First-principles data

crystal  system  theory  remark  infrared (IR) absorption intensity lost per simulation cell, as for one line of the same height [km/mol]
hydroxylated (101) face of α-cristobalite SiO2 with 4.9 OH nm⁻² present as single silanols  loss peak (mostly the symmetric C-H stretch of CH3 bonded to N) in the infrared difference spectrum (after less before, reacting groups only, field normal to the surface, 20 cm-1 line width) of the step O-Mo(NMe2)3* → O-MoH(NMe2)2* + MeN=CH2 (earlier: Mo(NMe2)4 binds at O-H and loses NMe2 as HNMe2), 1.6 nm² surface cell  r²SCAN+rVV10  not checked against measurements; the product may have lower forms  240